## LaInOSe2 (P4/nmm)
DFT-PBEsol results
volume: 22.4 Å³ per atom

## Ca₂CoNiN₂ (P4₂/mnm, No. 136), P substitutional on N (P_N), 1 in every 8 substituted
BEEF-vdW results
remark: doubtful: it includes the strain energy of another functional's geometry
substitution energy: 1.39 eV

## Y3PdCu2 (P4/mmm)
DFT-r2SCAN results
density of states within about 0.2 eV of the Fermi level: 0.692 states/eV per atom

## Hf₄NbC₅ (I4/m, No. 87)
r2SCAN+SOC results
remark: doubtful: it includes the strain energy of another functional's geometry
energy of formation: -1.07 eV per atom

## Pt₄NiCu₁₁ (Fmmm, No. 69), neutral Cu vacancy defect (v_Cu) (site 4 of 5), 32-atom supercell, elemental reference states
r2SCAN+SOC results
remark: doubtful: it includes the strain energy of another functional's geometry
defect formation energy: 1.36 eV

## CsCuSe (Cmcm, No. 63)
DFT-HSE06 results
lattice constant a: 5.521 Å
lattice constant b: 15.61 Å
lattice constant c: 5.268 Å
density: 4.030 g/cm³
mean distance to the nearest neighbour: 2.743 Å
shortest distance between two atoms: 2.280 Å

## BaSiF₆ (barium silicofluoride) (Fm3̄m, No. 225), (1 1 0) facet, 9.0-Å-thick slab
r2SCAN+D4 results
electron affinity: 1.80 eV

## MgScPt₆ (P4/mmm, No. 123)
WC results
density of states within about 0.4 eV of the Fermi level: 0.718 states/eV per atom

## Ta3Mo3S5NSe6, sheet, far pair
mBEEF results
remark: doubtful: it includes the strain energy of another functional's geometry
interaction energy of the pair (negative for attraction): -0.150 eV

## Pt₈PdCu₂ (C2/m, No. 12)
PET-OMAD-S (machine-learned potential) results
bulk modulus: 242 GPa

## Pb₂AlTaO₆ (Fm3̄m, No. 225)
HSEsol results
theoretical widest gap near the Fermi level: 3.639 eV
theoretical gap between filled and empty levels: 3.639 eV

## CaCu₆Si₂ (P4/mmm, No. 123), neutral Si-on-Cu antisite defect (Si_Cu) (6-fold site), 36-atom supercell, elemental reference states
DFT-r2SCAN results
defect formation energy: 0.15 eV

## InAl₅P₂Bi₄ (P1, No. 1)
MACE-MPA-0 (machine-learned potential) results
volume: 29.1 Å³ per atom

## Ca6YSe8 (Fm-3m), neutral Se vacancy (6-fold site), 30-atom cell
DFT-r2SCAN results
density of states within about 0.4 eV of the Fermi level: 0.007 states/eV per atom

## Ti₆Ir₇Al₁₆ (Fm3̄m, No. 225), neutral Ir vacancy defect (v_Ir) (site 1 of 2), 29-atom supercell, elemental reference states
DFT-r2SCAN results
defect formation energy: 3.12 eV

## K₂HgSnSe₄(1 0 0) (I4̄2m, No. 121), 12.0-Å-thick slab
DFT (LDA) results
ionization potential: 5.67 eV

## Nb₃Ir (Pm3̄n, No. 223), Lu substitutional on Ir (Lu_Ir), Lu doping level: 6.25%
DFT-HSE06 results
density of states within about 0.4 eV of the Fermi level: 0.476 states/eV per atom

## Sn₂GeSe₆ (C2/m, No. 12), two-dimensional structure, 1-layer
r2SCAN+D3(BJ) results
cleavage energy: 0.30 J/m²

## Nb₂Mn₃Ge (R3̄m, No. 166), neutral Ge-on-Nb antisite defect (Ge_Nb), 24-atom simulation cell
revTPSS results
remark: doubtful
net spin moment of the cell: 16.76 μB

## InGa₃Se₄ (P2/m, No. 10), two-dimensional structure, 1-layer
HSE06+D3 results
mean distance to the nearest neighbour: 2.480 Å
height between the outermost atoms: 5.039 Å
lattice constant a: 3.819 Å
lattice constant b: 6.630 Å

## Ti₅Ge₂Si (Fmmm, No. 69), neutral Si-on-Ge antisite defect (Si_Ge), 32-atom supercell, elemental reference states
DFT-HSE06 results
remark: doubtful: it includes the strain energy of another functional's geometry
defect formation energy: -0.29 eV

## Cs₂Pt₃Te₄ (Fmmm, No. 69)
PET-OMAD-S+D3(BJ) (machine-learned potential) results
remark: doubtful: it relaxed to a cell whose proportions differ from the given one's by over 8%
lowest optical phonon at the zone centre (negative if imaginary): 34.81 cm⁻¹

## Mg₄In₃(0001) (P6₃/m, No. 176), 5.3-Å-thick slab
DFT-r2SCAN results
work function: 3.96 eV

## Cd2MgZnSTe3 (Cm)
BEEF-vdW results
remark: doubtful: it includes the strain energy of another functional's geometry
energy of formation: -0.58 eV per atom

## RbTmO₂(112̄0) (R3̄m, No. 166), 3.4-Å-thick slab
DFT-PBEsol results
density of states within about 0.2 eV of the Fermi level: 1.518 states/eV per atom
spin polarisation near the Fermi level: -100 %
largest spin moment on one atom: 1.772 μB

## Ba₂Ir₂AlIn₇ (P2/m, No. 10)
DFT-PBEsol results
volume: 24.1 Å³ per atom

## Ba₂Al₇Ge (P4̄m2, No. 115), neutral Al vacancy defect (v_Al) (site 4 of 5), 40-atom supercell, elemental reference states
PET-MAD-S 1.6 (machine-learned potential) results
defect formation energy: 1.08 eV

## PtPdTe₃S, Ni substitutional on Pt (Ni_Pt) in a sheet, 1 in every 4 substituted
vdW-DF-cx results
density of states within about 0.4 eV of the Fermi level: 0.464 states/eV per atom

## HfP2O6F2 (P-3m1), sheet, 2 layers
HSE06+D3 results
mean distance to the nearest neighbour: 1.558 Å
height between the outermost atoms: 12.41 Å
mean spacing of the layers: 6.161 Å

## Y₄Ni₃Bi₈ (P4̄m2, No. 115), neutral Ni interstitial (Niᵢ), 30-atom simulation cell
DFT (LDA) results
density of states within about 0.4 eV of the Fermi level: 0.586 states/eV per atom

## Sr₂RuAlO₆ (Fm3̄m, No. 225), La substitutional on Sr (La_Sr), 1 in every 8 substituted
SCAN+rVV10 results
remark: not the ground state; doubtful: it includes the strain energy of another functional's geometry
substitution energy: -2.29 eV

## HfTa4Nb2C7 (C2/m), neutral C vacancy (next to 2 Nb and 4 Ta), 28-atom cell, from the pure elements
r2SCAN+SOC results
remark: doubtful: it includes the strain energy of another functional's geometry
defect formation energy: 0.68 eV